Computed values

At the RPBE ΔSCF on r²SCAN+rVV10 geometries level, a surface Rh atom (bonded to 9 Rh, and to Cl and Al of the adsorbate; 0.1 Å above the adsorbate-free surface's top heavy atom) beside intact adsorbed AlMeCl2 on bare Rh(111) (coverage 1.01 per nm²) (remark: its lab check passed, but had no case like this) shows a Rh 3d5/2 core-electron binding energy (CEBE) from E<sub>F</sub> on a scale anchored to one measured line of 306.97 eV and an E<sub>B</sub>(Rh 3d5/2) − E<sub>B</sub>(substrate Rh 3d5/2) of -0.25 eV.